Calculated properties

With r²SCAN, we obtain for interstitial H in a stack of amorphous ZrO2 between TiN(001) electrodes with 5.2 more O per nm² (2.7 Å inside the electrode from interface 1, 8.6×10¹³ per cm²) (remark: one site in one model) a closest-neighbor bond length of the H atom, to N of 1.040 angstrom and a charge state of the H atom by Bader charge partitioning of 0.15 e.